Ti2MoAl3(100) slab [Cmmm, No. 65], slab thickness = 6.1 Å / PET-OMat-S (machine-learned potential) / surface formation energy 1.65 J/m2
InGaAs2 [P-4m2], (100) surface, 6.2 Å film / PET-MAD-S 1.6 (machine-learned potential) / surface formation energy 0.66 J/m2
ZrPtZnIn(110) slab [F-43m, No. 216], slab thickness = 4.6 Å / SevenNet-l3i5 (machine-learned potential) / surface formation energy 0.68 J/m2
RuCo2Ni2(100) slab [C2/m, No. 12], slab thickness = 3.6 Å / DFT-r2SCAN (remark: doubtful: it includes the strain energy of another functional's geometry) / surface formation energy 2.51 J/m2
VNiSi(010) slab [Pnma, No. 62], slab thickness = 3.5 Å / PBEsol+SOC / surface formation energy 2.65 J/m2
RbK2OsO4(100) slab [I-4m2, No. 119], slab thickness = 6.3 Å / MACE-MPA-0+D3(BJ) (machine-learned potential) / surface formation energy 0.67 J/m2
Y3RhPd2InSn2(010) slab [Amm2, No. 38], slab thickness = 6.6 Å / SevenNet-0 (machine-learned potential) / surface formation energy 0.99 J/m2
beta-ZnMoO4(001) slab, slab thickness = 4.9 Å / DFT (LDA) (remark: doubtful: it includes the strain energy of another functional's geometry) / surface formation energy 0.90 J/m2
Rb(001) slab [I4/mmm, No. 139], slab thickness = 16.0 Å / DFT-PBEsol / surface formation energy 0.10 J/m2
Hf3CSb [Cmcm], (100) surface, 3.5 Å film / rev-vdW-DF2 (remark: doubtful: it includes the strain energy of another functional's geometry) / surface formation energy 2.11 J/m2
MoSi2-type Au2Al [I4/mmm], (100) surface, 6.7 Å film / EAM (force field) / surface formation energy 1.08 J/m2
KAuCl2 [C2/m], (100) surface, 12.2 Å film / WC (remark: doubtful: it includes the strain energy of another functional's geometry) / surface formation energy 0.06 J/m2
BaAg2HfSe4(100) slab [I222, No. 23], slab thickness = 10.0 Å / PET-MAD-S 1.6 (machine-learned potential) / surface formation energy 0.40 J/m2
CoPtNi2(110) slab [P4mm, No. 99], slab thickness = 7.4 Å / SevenNet-l3i5 (machine-learned potential) / surface formation energy 2.05 J/m2
Sc3RhCo2Ge3(010) slab [Amm2, No. 38], slab thickness = 11.0 Å / HISS (remark: doubtful: it includes the strain energy of another functional's geometry) / surface formation energy 2.26 J/m2
CuInSn(11-20) slab [R-3m, No. 166], slab thickness = 6.7 Å / DFT-r2SCAN / surface formation energy 0.68 J/m2